Computed values

Crystal  Case  Method  Remark  Result
octafluorocyclobutane adsorbed on fluorinated rutile TiO2(110), with 5.2 terminal F and 5.2 bridging F per nm²  non-dissociative adsorption, θ = 0.87 nm⁻²  RPBE-D3//r2SCAN+rVV10  not checked against measurements; depends on the slab's thickness; the surface is metastable, as it has a lower form  adsorbate binding energy E_b (more negative = stronger binding) -0.20 eV
Si3H8 adsorbed on Ni-terminated δ-Ni2Si(100) (axes b < a < c) precovered with 2.9 CH2CHCH2 per nm²  in-plane cell area 1.05 nm²  optB88-vdW//rev-vdW-DF2  the same calculation in rev-vdW-DF2 missed its lab check on clean surfaces; the layer rearranges into a higher form than its reference, and a lower one may exist; an adsorbate has partly split; it may split as it lands  adsorption energy ΔE_ads (exothermic negative) -1.89 eV; weakening of adsorption relative to the clean surface (positive if weaker) 1.32 eV
SiH3(NiPr2) on the aminated (001) surface of monoclinic HfO2, carrying 3.8 bridging NH2 and 3.8 bridging OH groups per nm²  non-dissociative adsorption, θ = 0.95 nm⁻²  rev-vdW-DF2//r2SCAN+rVV10  not checked against measurements; the surface is metastable, as it has a lower form  adsorbate binding energy E_b (more negative = stronger binding) -0.61 eV
AlHI2 on Al-terminated ZrAl3(110) with the ZrAl₃-type (D0₂₃) structure  -  RPBE//rev-vdW-DF2  the same calculation in rev-vdW-DF2 missed its lab check  adsorption energy ΔE_ads (exothermic negative) -1.77 eV; ΔE_f (vs. Al(s), HI(g), H2(g)) -3.22 eV
HBr on NH2/H-terminated AlN(10-10), one NH2 per top Al and one H per top N  non-dissociative adsorption, θ = 1.08 nm⁻²  r2SCAN+rVV10  not checked against measurements; at best metastable, as a reacted form is lower in r2SCAN+rVV10  adsorbate binding energy E_b (more negative = stronger binding) -0.24 eV
Co(EtCp)2 adsorbed on Si-terminated CoSi2(111) precovered with 6.1 Co per nm²  1.49 nm² cell  optB88-vdW//rev-vdW-DF2  the same calculation in rev-vdW-DF2 missed its lab check on clean surfaces  adsorption energy ΔE_ads (exothermic negative) -2.09 eV
H2 adsorbed on Al-terminated Al3Ta(110) precovered with 15.8 Ta per nm²  in-plane cell area 1.4 nm²  rev-vdW-DF2  this method missed its lab check on clean surfaces; an adsorbed state may be short-lived; it may split as it lands  adsorption energy ΔE_ads (exothermic negative) -0.39 eV
Ir(MeCp)(chd) adsorbed on Ir(211) precovered with 7.7 CO per nm²  1.82 nm² cell, chd: 1,3-cyclohexadiene  r2SCAN+rVV10//rev-vdW-DF2  the same calculation in rev-vdW-DF2 missed its lab check on clean surfaces; an adsorbate's ring lies on the surface, and has nearly left its metal  adsorption energy ΔE_ads (exothermic negative) -2.36 eV
Al(N(CH3)2)3 adsorbed on Al/Sc-terminated Al3Sc(111) precovered with 2.0 (MeCp) per nm²  2.03 nm² cell  r2SCAN+rVV10//rev-vdW-DF2  the same calculation in rev-vdW-DF2 missed its lab check on clean surfaces; the surface itself rearranges  adsorption energy ΔE_ads (exothermic negative) -1.61 eV; weakening of adsorption relative to the clean surface (positive if weaker) 0.52 eV
HCN adsorbate on the Al termination of θ-CuAl2(001) with an existing nitrogen adlayer of 8.2 atoms nm⁻²  in-plane cell area 1.46 nm²  r2SCAN+rVV10//rev-vdW-DF2  the same calculation in rev-vdW-DF2 missed its lab check on clean surfaces; the surface itself rearranges; the layer rearranges into a higher form than its reference, and a lower one may exist; the layer has a lower arrangement that the search missed; the search may have missed a lower arrangement of the layer; may include a further rebuilding of the surface  adsorption energy ΔE_ads (exothermic negative) -2.67 eV; weakening of adsorption relative to the clean surface (positive if weaker) -0.95 eV
SiHCl3 adsorbed on Ru/Si-terminated CsCl-type RuSi(110) precovered with 16.5 Ru per nm²  in-plane cell area 0.97 nm²  rev-vdW-DF2  this method missed its lab check on clean surfaces; the program warned about an electronic state; an adsorbed state may be short-lived; it may split as it lands  adsorption energy ΔE_ads (exothermic negative) -0.73 eV
Ru(EtCp)2 adsorbed on hydroxylated hexagonal La2O3(0001), with 10.0 OH per nm²  non-dissociative adsorption, θ = 0.83 nm⁻²  rev-vdW-DF2//r2SCAN+rVV10  not checked against measurements; one of several forms of this termination; the surface is metastable, as it has a lower form  adsorbate binding energy E_b (more negative = stronger binding) -0.80 eV
CH3CH2I adsorbed on Rh(111) precovered with 6.0 Cl per nm²  1.01 nm² cell  rev-vdW-DF2  this method missed its lab check on clean surfaces  adsorption energy ΔE_ads (exothermic negative) -1.02 eV; weakening of adsorption relative to the clean surface (positive if weaker) 0.31 eV
CH3CHCHN(CH3)CH3 adsorbed on the NiSi (010) facet terminated by nickel and silicon (b axis shortest, c axis longest)  -  optB88-vdW//rev-vdW-DF2  the same calculation in rev-vdW-DF2 missed its lab check  adsorption energy ΔE_ads (exothermic negative) -1.97 eV; energy of formation from CH4(g), NH3(g) and H2(g) 2.99 eV
BCl3 adsorbed on the clean NiO(100) surface  non-dissociative adsorption, θ = 0.73 nm⁻²  rev-vdW-DF2//r2SCAN+rVV10  not checked against measurements; no Hubbard U  adsorbate binding energy E_b (more negative = stronger binding) -2.14 eV
aniline adsorbed on GaAs(100)-(2×2), ending in As-S pairs  non-dissociative adsorption, θ = 0.78 nm⁻²  RPBE-D3//r2SCAN+rVV10  not checked against measurements  adsorbate binding energy E_b (more negative = stronger binding) -0.59 eV
N2O adsorbed on the Mo(110) surface at an ethylbenzene precoverage of 1.7 nm⁻²  1.75 nm² cell, PhEt: ethylbenzene  optB88-vdW//rev-vdW-DF2  the same calculation in rev-vdW-DF2 missed its lab check on clean surfaces; it may split as it lands; the search may have missed a lower arrangement of the layer  adsorption energy ΔE_ads (exothermic negative) -3.04 eV
SiMe3(NMe2) adsorbed on bare WC(0001), ending in W  coverage 1.14 per nm², intact  r2SCAN+rVV10  this method missed its lab check; at best metastable, as a reacted form is lower in r2SCAN+rVV10  adsorbate binding energy E_b (more negative = stronger binding) -1.31 eV
EtOH/Re(0001) (clean surface)  non-dissociative adsorption, θ = 0.95 nm⁻²  vdW-DF2  the same calculation in r2SCAN+rVV10 missed its lab check  adsorbate binding energy E_b (more negative = stronger binding) -0.60 eV
ZrCl4 adsorbed on fluorinated bixbyite Y2O3(111), with 9.3 F per nm²  coverage 0.52 per nm², intact  HSE06-D3//r2SCAN+rVV10  not checked against measurements; one of several forms of this termination  adsorbate binding energy E_b (more negative = stronger binding) -2.91 eV
SiCl4 adsorbed on Si-terminated NiSi2(111) precovered with 1.7 PF3 per nm²  1.15 nm² cell  optB88-vdW//rev-vdW-DF2  the same calculation in rev-vdW-DF2 missed its lab check on clean surfaces  adsorption energy ΔE_ads (exothermic negative) -0.62 eV; weakening of adsorption relative to the clean surface (positive if weaker) -0.10 eV
AlMe2(OiPr) adsorbed on amorphous Al2O3 with 7.2 F per nm²  non-dissociative adsorption, θ = 0.90 nm⁻²  r2SCAN+rVV10  not checked against measurements; one small patch, and a learned potential made the glass; counts from the monomer, though the vapour can be largely dimers; the surface is metastable, as it has a lower form; a bond of the surface opens  adsorbate binding energy E_b (more negative = stronger binding) -2.81 eV
SiH3CH3 adsorbed on the I-precovered Si-terminated C54-TiSi2(111) surface (5.9 I/nm²)  in-plane cell area 1.36 nm²  optB88-vdW//rev-vdW-DF2  the same calculation in rev-vdW-DF2 missed its lab check on clean surfaces; the layer has a lower arrangement that the search missed  adsorption energy ΔE_ads (exothermic negative) -0.44 eV
α-cristobalite SiO2(101) with 4.9 OCH3 per nm² and adsorbed PH3  non-dissociative adsorption, θ = 0.61 nm⁻²  HSE06-D3//r2SCAN+rVV10  not checked against measurements  adsorbate binding energy E_b (more negative = stronger binding) -0.22 eV